Compound & System & Functional & Remark & ΔE$_{ads}$ prior to reaction (< 0 when bound) [eV] \\
\hline
(2×1)-reconstructed Si(100) surface with each dimer atom capped by a single F & etch step (*Si)2(*SiF)SiF + HF(g) → (*Si)2SiF2 + *SiHF (HF breaking the Si-Si dimer bond; doped with P; P in place of a subsurface Si, two bonds from the site), in-plane cell area of 1.18 nm² & HSE06-D3(BJ)//r²SCAN+rVV10 & not checked against measurements; a state is metallic, and so sensitive to the k-mesh; its electronic state is in doubt & -0.31 \\